formula  space group  case  theory  remark  result
Ni1 Pt3 Si2 Ti2  Pm, no. 6  -  SevenNet-l3i5 (machine-learned potential)  without LO-TO splitting  highest zone-center phonon 355 cm-1
O3 Pb1 Ti1  Pm-3m, no. 221  same cell size and shape as PbHfO3  WC  doubtful  hole mass (harmonic mean over directions) 1.790 m_e
O3-NaVO2  -  -  DFT-PBEsol  not the ground state  volume 10 Å³/atom
Ge1 O8 Zr3  I-42m, no. 121  under biaxial strain of -1.6% in the (001) plane  DFT-PBE  -  energy relative to the unstrained cell 9.108 meV/atom; mean in-plane stress, positive in tension -7.944 GPa